Computed values

formula	symmetry	case	theory	E$_{f}$ [eV]
trigonal ordered Hf$_{1.5}$Zr$_{1.5}$C$_{2}$N	P$\bar{3}$m1	neutral Hf vacancy (next to 6 C), 36-site supercell, all Δμ = 0 relative to the elemental phases	r2SCAN	8.1